DFT results

- HgCd3S2Te2 in Pmm2, no. 25: r2SCAN meta-GGA mean electron mass 0.07 m_e